First-principles data

With r²SCAN, we obtain for corundum-type Ta2Mg4O9 a lattice thermal conductivity along the a axis at 300 K from the Boltzmann transport equation with r2SCAN of 7.55 W/m-K, a component of the lattice thermal conductivity tensor along b at 300 K (DFT-r2SCAN, BTE) of 7.55 W/m-K, a lattice thermal conductivity along the c axis at 300 K (BTE, r2SCAN) of 8.50 W/m-K, a phonon mean free path at which the normalized cumulative κL reaches 0.5 (BTE with r2SCAN, T = 300 K) of 71.0 nm, an average lattice thermal conductivity κL at 300 K without isotope scattering (Boltzmann transport equation, r2SCAN) of 7.94 W/m-K and a 4ph scattering rate Γ_4ph normalised by the total rate for heat-carrying modes at 300 K (BTE with r2SCAN force constants) of 3.4 %.

With r²SCAN, we obtain for the (110) Ir8Ta surface (space group I4/mmm, no. 139) a workfunction of 5.24 eV.